r2SCAN+rVV10 predicts that a Cl atom (bonded to W) of intact adsorbed WCl5 on bare Ru(0001) (coverage 0.99 per nm²) (remark: at best metastable, as a reacted form is lower) has a bond length Cl-W of 2.34 Å and a height above the adsorbate-free surface's top heavy atom of 4.5 Å.
r2SCAN+rVV10 predicts that a Cl atom (in Cl2OW; bonded to W; one of 2 alike) of reacted WOCl4 (split into Cl2OW (on Si) and 2 × Cl (on Si)) on p(2×2) asymmetric-dimer reconstruction of clean Si(100) (coverage 0.85 per nm²) (remark: other products may be lower) has a bond length Cl-W of 2.23 Å and a height above the adsorbate-free surface's top heavy atom of 3.3 Å.
r2SCAN+rVV10 gives a Cl atom (in Cl3OW; bonded to W) of reacted WOCl4 (split into Cl3OW (on Al and Ru) and Cl (on Al and Ru)) on bare RuAl(110) (coverage 1.00 per nm²) (remark: other products may be lower) a bond length Cl-W of 2.29 Å and a height above the adsorbate-free surface's top heavy atom of 3.9 Å.